LAK ΔSCF on r2SCAN geometries run on a-InGaZnO4 (low density, 4.75 g/cc), In atom (neighbours O at 2.09, 2.18, 2.21, 2.29 and 2.29 Å; nearest metal Ga at 2.96 Å; 1.85 Å from the defect) at an O vacancy (charge +2; the missing O was bonded to 2 In and 1 Ga; nearest metals In at 1.9 Å, In at 2.5 Å, Ga at 2.7 Å, Ga at 3.4 Å and In at 3.8 Å) (remark: not checked against measurements; a learned potential made the glass; without the cell's charged background, about 0.2 eV higher per unit of positive charge) finished: EB(In 3d) − ⟨EB(In 3d, defect-free film)⟩ = 1.13 eV
HSE06 run on α-quartz silicon dioxide, copper interstitial, charge +2, spin 1/2, about C1 symmetry, nucleus: O with 2 Si at 1.68 to 1.69 Å and 1 Cu at 1.89 Å, 1.89 Å from the atom with the most spin, mean of 2 alike finished: Np↑ − Np↓ in the atom's PAW sphere = 0.044 electrons
r2SCAN+rVV10 run on single Cu adatom at a square-microfacet (A-type) step on the Ir(111) surface (remark: this method missed its lab check on barriers) finished: upper-terrace diffusion barrier (hopping) = 0.170 eV, step-edge diffusion barrier (hopping along the step's foot) = 0.666 eV, downhill hopping barrier across the step, from the upper edge = 0.236 eV, additional step-edge barrier for hopping down, taken as descent saddle energy minus terrace saddle energy = 0.083 eV
RPBE//rev-vdW-DF2 run on Al(C2H5) adsorbate on Al-terminated γ-TiAl (110) (remark: the same calculation in rev-vdW-DF2 missed its lab check) finished: formation energy w.r.t. Al(s) + CH4(g) + H2(g) = 0.91 eV
r2SCAN run on TiSi in Pnma, slip by [010] on (001), between atomic planes 1.28 Å apart, axes b < c < a finished: length of the slip vector, b = 3.631 Å
ωB97X-D3(BJ) run on gaseous Rh(SiH2Cl)Cl2(PF3) finished: electric dipole magnitude = 2.38 D
LDA run on Ba-doped tetragonal (P42/nmc) HfO2 with Ba on 3.12% of cation sites and compensating vacancies on 1.56% of O sites, +2% biaxial strain relative to the polar phase's (001) plane, lowest-energy orientation for this phase, one Hf31BaO63 SQS cell (remark: not checked against measurements; the tetragonal cell is distorted, and is tetragonal only on average) finished: ε∞ (mean) = 5.09
LAK on r2SCAN geometries run on amorphous InZnO_x (In/Zn = 1/5), O atom (bonded to 1 In and 3 Zn; 2.44 Å from the defect) at interstitial H (charge -1; as a hydroxyl; nearest metals Zn at 2.4 Å, Zn at 2.4 Å, Zn at 2.6 Å, Zn at 2.8 Å and Zn at 2.9 Å) (remark: such values missed their lab check; a learned potential made the glass; it may ionize in a larger cell; metals trap two of the electrons, and in HSE06 such forms are almost never as stable as charge +1; includes a lasting rearrangement of the glass; the sign means little, as η is near 1) finished: ¹⁷O quadrupolar coupling constant C_Q = -2.28 MHz
DD-r2SCAN run on m-hafnia, copper interstitial, energetically preferred configuration in each charge state (remark: not checked against measurements) finished: (2+/+) charge transition level above the VBM = 3.05 eV, pressure coefficient of the (+2/+1) transition level relative to the valence band maximum = -5 meV/GPa, pressure coefficient of the (+2/+1) transition level relative to the conduction band, as depth below the CBM = 12 meV/GPa
RPBE on r2SCAN geometries run on RuAl in Pm-3m, Cu on Al's site, rich limits set by the pure elements or spontaneous vacancies, ignoring other compounds (remark: not checked against measurements) finished: E_sol(Cu), Ru-rich, μ_Cu = E_bulk(Cu) = 0.95 eV, E_sol(Cu), Al-rich, μ_Cu = E_bulk(Cu) = 2.22 eV
r2SCAN run on zinc(II) oxide (ZnO) in P6_3mc, No. 186, IDB* configuration of the (10-10) inversion domain boundary, ε⊥ = −3% (tension positive), energies as enthalpies at the resulting constant normal stress (remark: not checked against measurements) finished: fault energy per unit area = 207 mJ/m²
HSE06-D3(BJ)//r2SCAN+rVV10 with a CCSD(T) cluster correction run on β-Si3N4(0001) with 6.0 OH and 6.0 NH per nm², etch step (*N)2(*NH)SiF + HF(g) + HF(g) → (*N)2SiF2···*NH2 + HF(g) (HF adding across the Si-N back bond (to *NH), with a second HF as the proton's relay), 1.50 nm² cell (remark: r2SCAN+rVV10 missed its lab check on barriers; a higher saddle may lie on the way; the surface is metastable, as it has a lower form) finished: activation energy Ea with respect to the adsorbed reactant state = 0.92 eV, ΔE‡ measured from the separated reactants = -0.03 eV, reverse barrier height (from an intermediate state) = 0.18 eV, overall Ea (max. rise from any state to a later one, incl. desorption) = 1.33 eV
transition-state theory with Eckart tunneling on PBE0-D3(BJ)//ωB97X-D3(BJ) run on gas-phase reaction HfCpCl3 + Si(OH)2(OSiH3)2 → Hf(OSi(OH)(OSiH3)2)CpCl2 + HCl, second reactant: a molecular model of a geminal silanol; surface modeled: silica (remark: not checked against measurements; overstated, as the saddle lies below the reactants) finished: log10(k∞/cm³ molecule⁻¹ s⁻¹) at 100 °C = -17.2, log10(k∞/cm³ molecule⁻¹ s⁻¹) at 200 °C = -17.3, log10(k∞/cm³ molecule⁻¹ s⁻¹) at 300 °C = -17.4, log10(k∞/cm³ molecule⁻¹ s⁻¹) at 400 °C = -17.4
HSE06 run on Hf0.5Zr0.5O2 in the monoclinic P21/c phase with cation-site fractions of 6.25% Ga and 6.25% Sc and a compensating O-site vacancy fraction of 3.12%, stress-free, Hf14Zr14Ga2Sc2O62 SQS supercell, one configuration finished: tr(ε^S)/3 (static, relative) = 18.1, smallest principal component of the clamped static dielectric tensor = 15.7, intermediate principal value of the clamped static dielectric tensor = 18.4, largest principal static εr at constant strain = 20.2
rev-vdW-DF2 run on HCl adsorbed on the Mo (321) facet (remark: some starts fell apart, so it may be short-lived) finished: adsorption-induced change in zero-point energy = 0.03 eV, q_ads (Bader) = -0.06 e, work-function difference between the surface with and without the adsorbate, one adsorbate per 1.11 nm² = -0.61 eV, highest adsorbate normal-mode frequency (harmonic approximation) = 2438 cm^-1
ωB97M-V//ωB97X-D3(BJ) run on gaseous W(NtBu)⁺, cation of: (tert-butylimido)tungsten finished: spin multiplicity of the lowest electronic state = 4
r2SCAN run on MgAl2O4 spinel in Fd-3m, Be on Al's site finished: unpaired-electron count n_unp at a net charge of 0 = 1, unpaired-electron count n_unp at a net charge of -1 = 0.0
r2SCAN + T-matrix and Boltzmann transport run on 4H-silicon carbide in P6_3mc, No. 186, tungsten on the silicon site, 4H, Si(k) site, neutral charge state, 2 unpaired electrons, defect concentration 1×10²⁰ cm⁻³, 300 K, RTA (remark: this method missed its lab check; leaves out scattering by the defect's spin or reorientation) finished: ν at 50% cumulative κL = 6.2 THz, MFP at the 50% point of the phonon thermal conductivity accumulation function = 84 nm
scalar-relativistic PBE0 run on isolated Ca⁰–W⁰ atom pair, lowest electronic state found, relative to the separated-atom limit (remark: not checked against measurements; lacks spin-orbit coupling, which matters here) finished: pair potential V(r) at r = 1 Å = 140.6 eV, pair potential V(r) at r = 1.1 Å = 89.80 eV, pair potential V(r) at r = 1.2 Å = 58.47 eV, pair potential V(r) at r = 1.3 Å = 38.00 eV, pair potential V(r) at r = 1.4 Å = 24.21 eV, pair potential V(r) at r = 1.5 Å = 15.26 eV
RPBE//rev-vdW-DF2 run on cyclo[CH(Si)CHCHCHCH] adsorbed on Sc/Si-terminated ScSi(010) (axes c < a < b) (remark: the same calculation in rev-vdW-DF2 missed its lab check; some starts fell apart, so it may be short-lived) finished: formation energy taking SiH4(g), CH4(g) and H2(g) as reference states = 6.35 eV
optB88-vdW//rev-vdW-DF2 run on Al(C5H5)(N(CH3)2)2* decomposition to Al(N(CH3)2)2* and C5H5* on the Al/Rh-terminated RhAl(110) slab (remark: this method puts whole depositions too far uphill) finished: reaction energy for separately adsorbed reactants and products = -0.69 eV
HSE06 run on HfO2/SiO2 on strained Si0.5Ge0.5(001) lattice-matched in plane to Si, Si atom (bonded to 4 O at 1.62 to 1.63 Å; 2.4 Å into the amorphous SiO2 from the Si0.5Ge0.5/SiO2 interface at the channel's lower face) in a stack (remark: one small model of the interface; the alloy is an ordered stand-in) finished: IAO atomic charge of silicon in the electronic ground state = 1.83 e
r2SCAN-D4//ωB97X-D3(BJ) run on WClBr3⁺ formation from gas-phase WClBr4 (e⁻ + WClBr4 → WClBr3⁺ + Br + 2e⁻) (remark: not checked against measurements) finished: Eth (thermochemical, 0 K) = 9.95 eV
PBE0-D3(BJ)//ωB97X-D3(BJ) run on product complex of the gas-phase reaction SiCl3(CH2CH2CH3) + Si(NH2)4 → Si(NH2)3(NHSiCl2(CH2CH2CH3)) + HCl, singlet; second reactant: a molecular model of an amino group; surface modeled: silicon nitride (remark: not checked against measurements) finished: 298 K enthalpy referenced to the isolated reactants = -36.4 kJ/mol
r2SCAN+rVV10 on r2SCAN geometries run on initially clean Cu(111) with 4.6 F atoms added per nm², recoil ejection of F from the surface, F recoil perpendicular to and away from the surface, outermost site, 3 F–Cu surface bonds, cell area 0.66 nm², 0 K (remark: the same calculation in r2SCAN missed its lab check on differences between elements' cohesive energies) finished: unrelaxed removal energy of neutral F (all atoms fixed) = 4.12 eV
r2SCAN run on amorphous InGaO_x (In/Ga = 3/1), O atom (bonded to 1 In and 3 Ga; to 3 Ga without the defect; 4.00 Å from the defect) at interstitial H (charge -1; as H on metal; nearest metals In at 1.7 Å, Ga at 2.3 Å, In at 3.0 Å, Ga at 3.2 Å and Ga at 3.2 Å) (remark: such values missed their lab check; a learned potential made the glass; the structure isn't a minimum in HSE06; usually not the lowest form at this charge; includes a lasting rearrangement of the glass) finished: ¹⁷O quadrupolar coupling constant C_Q = 1.87 MHz, η (EFG) = 0.58
rev-vdW-DF2 run on OH adlayer on the Al-terminated Al3Ti(110) surface, A = 1.4 nm² (remark: the surface itself rearranges; at best metastable in rev-vdW-DF2; may be far too high, as forms that rebuild the surface were set aside) finished: work function at an adsorbate density of 17.1 nm⁻² = 2.08 eV, q_Bader per adsorbate (average, 17.1 nm⁻²) = -0.92 e
r2SCAN run on a-In–Ga–Zn–O with cation ratio In:Ga:Zn = 3:1:1, O atom (bonded to 4 In; 3.93 Å from the defect) at an O vacancy (charge +2; the missing O was bonded to 1 In and 2 Ga; nearest metals Ga at 2.0 Å, In at 2.1 Å, Ga at 2.3 Å, Zn at 2.7 Å and In at 3.4 Å) (remark: not checked against measurements; a learned potential made the glass; without the cell's charged background, about 0.2 eV higher per unit of positive charge; with the core hole its sign may differ) finished: initial-state contribution to the O 1s binding energy shift from the average over O atoms in the defect-free film = 0.18 eV, initial-state O 1s core-level binding energy shift relative to the same atom in the defect-free structure = 0.02 eV
r2SCAN run on diamond cubic silicon in Fd-3m, No. 227, defect pair of a substitutional bismuth atom and a native silicon interstitial, q = +1 (remark: such values missed their lab check; one k-point can split like atoms by about 0.3 eV; the frozen core may make Si's shifts 10 to 20% too large) finished: Si 2p BE(defective) − BE(pristine), initial state only, single atom, 2nd highest value of 3 kinds of site at 3.6 Å from the defect centre = 0.57 eV, initial-state ΔEB(Si 2p), defective minus perfect crystal, for a single atom 3.6 Å from the defect centre (highest signed value of 3 site types there) = 0.64 eV, initial-state EB(defective) − EB(pristine) for Si 2p, averaged over 2 atoms 4.0 Å from the defect center = 0.60 eV, mean Si 2p BE shift vs. defect-free bulk in the initial-state approximation (2 atoms 4.1 Å from the defect centre, lower-valued of 2 groups at this distance) = 0.36 eV, Si 2p BE shift vs. defect-free bulk in the initial-state approximation (single atom 4.1 Å from the defect centre, higher-valued of 2 environments at this distance) = 0.44 eV, Si 2p binding energy shift relative to defect-free bulk in the initial-state approximation (single atom 4.3 Å from the defect centre) = 0.37 eV
r2SCAN+rVV10 run on single K atom on defective monolayer h-BN (free-standing, single N vacancy), adsorbed from below finished: Bader charge of K = 0.86 e, Hirshfeld magnetic moment of K = 0.00 μ_B, total magnetic moment = 0 μ_B, nearest-neighbour K–N distance = 2.97 Å, nearest-neighbour K–B distance = 3.04 Å
RPA@PBEsol//r2SCAN+rVV10 run on NH2 adsorbed on bare cubic TaN(100), distorted, coverage 0.65 per nm², intact (remark: not checked against measurements; the thin slab distorts; the surface is metastable, as it has a lower form) finished: binding energy to the surface (negative if bound) = -3.52 eV
ωB97M-V/C-PCM//B3LYP-D4 run on aqueous etch step in which acetic acid breaks the Si-O bond of the SiO2 model cluster Si(OSiH3)3-OH, 3 additional explicit H₂O, etchant at 1 mol L⁻¹, associative reaction path (remark: this method missed its lab check) finished: largest free energy barrier at 25 °C measured from the reactants or any preceding minimum = 66.1 kJ/mol, log10(k_Eyring/s⁻¹) per bond at 25 °C with 1 mol/L etchant = 1.2